Calculations on an O atom (bonded to 2 Si at 1.60 to 1.71 Å with an angle of 128°; 2.2 Å from the defect's centre; 4.1 Å into the amorphous SiO2 from the interface at the Si face (0001) of 4H-SiC) at interstitial H (charge -1; 2.1 Å into the amorphous SiO2 from the interface at the Si face (0001) of 4H-SiC) in a stack of nitrided SiO2 on the polar faces of 4H-SiC with DFT-HSE06 (remark: one small model of the interface) yield an O IAO charge (ground state) of -0.93 e.
With DFT-HSE06, we obtain for an O atom (bonded to 1 H at 0.97 Å, 1 Si at 1.73 Å and 1 Al at 1.93 Å; bonded to the added H; 0.8 Å into the amorphous Al2O3 from the interface at the Si face (0001) of 4H-SiC) at interstitial H (charge +1; 1.2 Å into the amorphous Al2O3 from the interface at the Si face (0001) of 4H-SiC) in a stack of Al2O3-covered 4H-SiC(0001) (remark: one small model of the interface) an O IAO charge (ground state) of -0.73 e.